Calculated properties

## Cd7S2Se2Te3 in R-3m
MACE-MPA-0 (machine-learned potential) results
remark: without LO-TO splitting
highest-frequency Γ mode without LO–TO splitting: 214 cm⁻¹

## C22H12S4 in No. 2
r2SCAN+rVV10 results
remark: doubtful: the cell isn't fully relaxed
heat of formation: 0.02 eV atom⁻¹

## Cu2CdCo6Si3 in No. 65
r²SCAN results
calculated band-gap energy: 0.00 eV

## Ga2Zn2YNa in No. 164
r²SCAN results
electronic DOS in a window of about ±0.2 eV centered on the Fermi energy: 0.266 states/eV per atom

## double perovskite TaAlSr2O6 in No. 225, -1% uniaxial strain along [110]
SevenNet-l3i5 (machine-learned potential) results
strain energy: 0.991 meV per atom
σ (uniaxial, tension positive): -2.623 GPa

## Ge2MnSe4 in No. 12, spins parallel
BEEF-vdW results
maximum local spin moment: 3.308 μB

## W4Ta3 in No. 139
PBEsol results
minimum optical phonon frequency ω_min at the Γ point (imaginary modes negative): 67.49 cm⁻¹

## NbLu2KO6 in No. 14
PBEsol results
remark: without LO-TO splitting
highest-frequency Γ mode without LO–TO splitting: 757 cm⁻¹

## CoRu2Ni3Si6 in P4mm
r²SCAN results
V/N: 11.9 Å^3/atom

## HfMn2Sb2 in I4/mmm
PBEsol+DMFT results
largest local d moment surviving at long times in the paramagnet: 3.440 μB
largest instantaneous d-shell magnetic moment: 3.599 μB

## SnCaCs2O4 in No. 1
SevenNet-l3i5 (machine-learned potential) results
shear modulus (VRH average): 32.79 GPa
VRH-averaged elastic modulus E: 84.16 GPa
maximum phonon frequency at Γ (simulation cell): 506.9 cm⁻¹
energy relative to the P2/m ordering: 2.511 meV per atom
Voigt-Reuss-Hill Poisson ratio ν_VRH: 0.283
v_L (polycrystal): 4.410 km s⁻¹

## IrV7 in No. 229
BEEF-vdW results
Voigt-Reuss-Hill Poisson ratio ν_VRH: 0.387
v_L (polycrystal): 5.748 km s⁻¹
transverse elastic wave velocity in the polycrystal: 2.471 km s⁻¹
Θ_D (elastic): 349.5 K

## cubic Laves phase Ir2U
LDA results
electronic DOS in a window of about ±0.2 eV centered on the Fermi energy: 1.691 states/eV per atom
spin polarization near E_F: 29.04 %
maximum local spin moment: 0.790 μB

## ZnHg2SnTe4 in No. 160
PET-MAD-S 1.6 (machine-learned potential) results
V/N: 28.2 Å^3/atom

## Mg2SnSe4 in Cmc21
HSE06 results
heat of formation: -0.89 eV atom⁻¹

## HfSnPt2S8 in P2/m
rev-vdW-DF2 results
electron band mass: 0.50 m_0

## L12 Pt3Co, +1% uniaxial strain along [001]
MS-PBEl results
electronic DOS in a window of about ±0.2 eV centered on the Fermi energy: 1.370 states/eV per atom
Fermi-surface average of v_F: 3.252 10⁵ m/s
spin polarization near E_F: -49.26 %
maximum local spin moment: 2.188 μB
experiment: unstrained Pt3Co (L1_2 ordered, Pm-3m): ordered moment 1.64 μB (for Co, bulk, chemically ordered, polarized neutron scattering)

## MnFe in Cmmm, +2.4% biaxial strain in the (010) plane
HSE12s results
calculated band-gap energy: 0.00 eV

## Os2NpSi2 in No. 139
HSE06 results
net spin moment: 0.76 μB/atom

## Co2Mn4SiGe in No. 115
PBEsol results
net spin moment: 0.75 μB/atom

## SiPtGe in No. 62
r²SCAN results
mass per unit volume: 9.221 g/cm^3
average nearest-neighbor distance ⟨d_NN⟩: 2.408 Å
a-axis length: 8.711 Å
b-axis length: 3.780 Å
c-axis length: 6.471 Å
⟨d⟩ from the Pt site to its 9 NNs: 2.753 Å

## Sn2In6Ba in No. 123
r²SCAN results
remark: doubtful
electronic DOS in a window of about ±0.2 eV centered on the Fermi energy: 0.634 states/eV per atom

## Co4ZrHf in No. 216
HSE06 results
heat of formation: 0.23 eV atom⁻¹

## Al2ZnMgIr4 in No. 139
r²SCAN results
calculated band-gap energy: 0.00 eV

## SnInAg in No. 216
PET-OMat-S (machine-learned potential) results
V/N: 25.3 Å^3/atom

## Ag2NiFe in No. 99, on the lattice of FeNiCu2
r²SCAN results
net spin moment: 0.80 μB/atom

## Zn3MgCdO5 in No. 1, +1.2% uniaxial strain along [010]
r²SCAN results
V/N: 12.7 Å^3/atom

## AcLaBa2O4Br2 in No. 38
PBEsol results
heat of formation: -2.99 eV atom⁻¹

## Al8Mo in No. 139
PBEsol results
V/N: 15.7 Å^3/atom

## Zn2Ba2Se3S in No. 1
SCAN+rVV10 results
remark: doubtful: it includes the strain energy of another functional's geometry
energy relative to the Pm ordering: 1.786 meV per atom

## Ru6NbSi5 in No. 65
PET-OMat-S (machine-learned potential) results
minimum optical phonon frequency ω_min at the Γ point (imaginary modes negative): 72.16 cm⁻¹

## IrY3 in No. 63, at 6 GPa
r²SCAN results
V/N: 24.9 Å^3/atom